An In atom (bonded to 6 O; 2.66 Å from the defect) at interstitial H (charge +1; as a hydroxyl; nearest metals Ga at 2.4 Å, In at 2.4 Å, In at 2.7 Å, Zn at 2.8 Å and Zn at 3.0 Å) in amorphous 2:1:2 indium-gallium-zinc oxide was studied in LAK on r2SCAN geometries (remark: such values missed their lab check, which had only other elements; a learned potential made the glass; the sign means little, as η is near 1), where its C_Q (e²qQ/h) of ¹¹⁵In equals -137 MHz.
Within ωB97M-V//r2SCAN+rVV10, SF6 adsorbed on α-cristobalite SiO2(101) with 4.9 Si-CH3 per nm² (coverage 0.61 × 10¹⁴ cm⁻², molecular state) (remark: not checked against measurements) is found to have an adsorption energy (negative if bound) of -0.21 eV.
Within HSE06 on r2SCAN geometries, interstitial Mg in amorphous MgSiO3 (defect charge +2, EF at mid-gap, mean over cells (lowest-energy site in each)) (remark: not checked against measurements; a learned potential made the glass; the glass settled further in some cells) is found to have a solution energy relative to an isolated Mg atom of -4.20 eV.
A C atom (bonded to 3 H and Si; one of 3 alike) of gaseous (dimethylamino)trimethylsilane (SiMe3(NMe2)) (molecule in isolation) was studied in RPBE ΔSCF on r2SCAN+rVV10 geometries, where its C 1s core-electron binding energy (CEBE) relative to vacuum after calibration to a single measured line equals 289.68 eV and its ΔBE(C 1s) vs. gas-phase CH4 (reference C bonded to 4 H) equals -1.16 eV.
An O atom (bonded to 1 In and 2 Zn at 1.88 to 2.14 Å) in amorphous 3:1:2 indium-gallium-zinc oxide (quenched, defect-free, sample ID 2) was studied in r2SCAN with semicore states (remark: such values missed their lab check; a learned potential made the glass; the sign means little, as η is near 1), where its electric quadrupole coupling constant C_Q of the O-17 nucleus equals -1.71 MHz.
dissociative electron ionisation of an isolated RhS2 molecule into RhS⁺, atomic sulfur and 2 outgoing electrons was studied in r2SCAN-D4//ωB97X-D3(BJ) (remark: not checked against measurements; a ground state's spin is unsure; a species has a lower, rearranged form), where its thermochemical onset at 0 K equals 11.96 eV.
C on N's site next to C on Si's site in β-Si3N4 (P63/m) (charge -3, on the N site with 3 Si at 1.73 to 1.74 Å) was studied in r2SCAN (remark: such values missed their lab check; the frozen core may make Si's shifts 10 to 20% too large), where its initial-state Si 2p core-level binding energy shift relative to the pristine crystal for an atom 3.6 Å from the defect center equals -2.06 eV and its initial-state Si 2p core-level binding energy shift relative to the pristine crystal for an atom 3.7 Å from the defect center equals -2.17 eV.
The reaction Al(C2H5)2* + F* + C2H6(g) → Al(C2H5)3* + HF(g) at a top Al atom (originally bonded to 5 F) on AlF3 in amorphous form (A = 1.39 nm² per surface cell) was studied in RPBE//r2SCAN+rVV10 (remark: not checked against measurements; a state may be metastable; one site of one small amorphous model), where its reaction energy for uptake of the ligand equals 3.38 eV.
Within optB88-vdW//r2SCAN+rVV10, the reaction Mo(cht)(CO)3 → Mo(cht)(CO)2* + CO (Mo(cht)(CO)3 = tricarbonyl(cycloheptatriene)molybdenum) at a full inhibitor layer of acetylacetone (enol) (bound by Hacac + OH* → C5H7O2* + H2O; 3.6 per nm²), less one molecule per cell, on amorphous Al2O3 surface bearing 7.2 OH groups per nm² (slab cell with a surface area of 1.11 nm²) (remark: not checked against measurements; a lower path may exist; an unconfirmed saddle; one patch of a glass that a learned potential made; the slab has a lower form) is found to have an ETS relative to the separated reactants of 1.90 eV, an ETS − EIS, with the adsorbed state as initial state (IS) of 2.80 eV and a change in transition-state energy on inhibition, inhibited minus uninhibited, most favourable site on each surface of 1.75 eV.
Within transition-state theory with Eckart tunneling on PBE0-D3(BJ)//ωB97X-D3(BJ), the gas-phase protolysis Pt(MeCp)(CH3)3 + CH3OH → Pt(CH3O)(MeCp)(CH3)2 + CH4 (remark: the same calculation in ωB97M-V missed its lab check on rates) is found to have a log₁₀[k∞(100 °C)/(cm³ molec⁻¹ s⁻¹)] of -37.9, a log₁₀[k∞(200 °C)/(cm³ molec⁻¹ s⁻¹)] of -33.1, a log₁₀[k∞(300 °C)/(cm³ molec⁻¹ s⁻¹)] of -29.9 and a log₁₀[k∞(400 °C)/(cm³ molec⁻¹ s⁻¹)] of -27.6.
the isolated neutral Mn–Lu diatomic system (most stable electronic state found within the spin-unrestricted approach) was studied in scalar-relativistic MP2 (remark: unlike r2SCAN's), where its N↑ − N↓ at 0.3 Å separation equals 0.00, its N↑ − N↓ at 0.35 Å separation equals 0.00, its N↑ − N↓ at 1.5 Å separation equals 0.00 and its N↑ − N↓ at 2 Å separation equals 0.00.
Within PBE0-D3(BJ), the gas-phase reaction Ga(Me-amd)3 + H2O → Ga(OH)(Me-amd)2 + HMe-amd (Me-amd: N,N'-dimethylacetamidinato) (remark: not checked against measurements) is found to have a reaction enthalpy at 298 K of 4.4 kJ mol⁻¹ and a reaction entropy at 298 K and 1 bar of 33 J/(mol K).
splitting of C2H5* into co-products CH3* and CH2* on the (111) face of molybdenum was studied in RPBE//rev-vdW-DF2, where its activation barrier relative to the adsorbed reactant equals 1.04 eV.
Within PBEsol with a finer k-mesh on r2SCAN+rVV10 geometries, a shorted capacitor of tetragonal (P4mm) BaTiO3 (001) between Co-ended CoAl(001) electrodes (16 cation planes thick, ending in TiO2 below and BaO above, CsCl-type CoAl strained to fit the film, abrupt single-domain model, at the bottom electrode) (remark: the same calculation in r2SCAN+rVV10 missed its lab check; carriers spilled into the film in r2SCAN+rVV10, so barriers and fields reflect a pinned band edge, not the interface; sensitive to spin; includes any change in the interface's bonding) is found to have a change in the interfacial barrier EC − EF on ferroelectric switching (P away from minus toward the electrode) of 0.50 eV.
P on O's site in Si2ON2 (Cmc21) was studied in DD-RSH-CAM (remark: this method missed its lab check on levels), where its FWHM at 300 K of the luminescence from electron capture by a centre of charge 0 equals 0.67 eV.
Within r2SCAN, diffusion of the Si vacancy along the (114)[1-10] symmetric tilt grain boundary in C11b MoSi2 (remark: not checked against measurements) is found to have a defect segregation energy, E_seg, from the MoSi2 bulk to the boundary (negative for attraction) of -2.53 eV.
a free-standing (011) film of 3 cation layers cut from polar orthorhombic (Pca21) ZrO2 (polar axis c, bare, faces named by its polarization as cut) was studied in r2SCAN+rVV10 (remark: not checked against measurements; the film left that phase as it relaxed, and what it became depends on the search), where its mean d(M–O_2c) at the P⁺ surface equals 2.03 angstrom, its mean Bader partial charge on oxygen atoms bridging 2 cations at the face toward which the polarization points equals -1.31 e, its mean d(M–O_3c) at the P⁺ surface equals 2.15 angstrom and its mean Bader partial charge on oxygen atoms bridging 3 cations at the face toward which the polarization points equals -1.31 e.
Within harmonic transition-state theory on rev-vdW-DF2, CH2CHCHCH2(a) → CH2CHCCH2(a) + H(a) on the Ru(10-15) facet (remark: this method missed its lab check on barriers) is found to have a log10 of the forward rate constant in s⁻¹ at 200 °C of 4.8, a log10 of the forward rate constant in s⁻¹ at 300 °C of 6.2, a log10 of the forward rate constant in s⁻¹ at 400 °C of 7.2, a log10 of the site-normalized backward rate constant in s⁻¹ at unit coverages, 300 °C of 7.5 and a log10 of the reactive sticking probability at 300 °C of 0.0.
An O atom (bonded to 2 Ga and 1 Zn at 1.82 to 1.91 Å) in amorphous 1:1:2 indium-gallium-zinc oxide (quenched, defect-free, sample ID 1) was studied in r2SCAN (remark: such values missed their lab check; a learned potential made the glass), where its electric quadrupole coupling constant C_Q of the O-17 nucleus equals 5.98 MHz and its ηQ equals 0.39.
The reaction Si2Cl6 → Si(SiCl3)Cl2* + Cl* at a full inhibitor layer of butanethiol (bound by BuSH → C4H9* + S* + ½ H2; 2.7 per nm²) on clean tungsten (110) surface (slab cell with a surface area of 1.48 nm²) was studied in rev-vdW-DF2//r2SCAN+rVV10 (remark: not checked against measurements; from a constrained structure, not a true saddle; the true top may be higher), where its ETS relative to the separated reactants equals -0.06 eV, its ETS − EIS, with the adsorbed state as initial state (IS) equals 0.55 eV and its change in transition-state energy on inhibition, inhibited minus uninhibited, most favourable site on each surface equals 0.51 eV.
Within r2SCAN, the (111) ISF in AlP (No. 216) is found to have a fault energy per unit area of 22.4 mJ/m² and an unrelaxed fault energy of 23.2 mJ/m².
A substitutional Sn impurity at the Hf site (Sn(Hf)) in monoclinic HfO2 (No. 14) (charge 0, atom: O with 1 Sn at 2.11 Å and 3 Hf at 2.18 to 2.28 Å, 2.1 Å from the defect) was studied in PBEsol ΔSCF on r2SCAN geometries (remark: such values missed their lab check), where its O 1s BE shift referenced to the same crystallographic site in the pristine host equals 0.08 eV and its O 1s core-level shift with respect to the site-averaged pristine bulk value equals 0.31 eV.
the gas-phase reaction Ge(OiPr)4 + H2S → Ge(OiPr)3(SH) + iPrOH was studied in transition-state theory on ωB97M(2)//PBE0-D3(BJ) (remark: not checked against measurements; the barrier from the reactants' complex may be much higher), where its lg(k′/s⁻¹) at 200 °C and 100 Pa coreactant partial pressure, pseudo-first-order equals -6.6, its lg(k′/s⁻¹) at 300 °C and 100 Pa coreactant partial pressure, pseudo-first-order equals -5.1 and its lg(k′/s⁻¹) at 400 °C and 100 Pa coreactant partial pressure, pseudo-first-order equals -4.0.
A vacancy of B in h-BN (P63/mmc) (at the measured lattice, charge -2, spin 1/2, about Cs symmetry, nucleus: B with 3 N at 1.44 to 1.46 Å, 3.8 Å from the atom with the most spin, mean of 2 alike) was studied in r2SCAN on HSE06 geometries, where its ¹¹B quadrupolar coupling constant CQ equals 3.70 MHz and its ∫(ρ↑ − ρ↓) dV over the atom's Voronoi cell equals 0.004 electrons.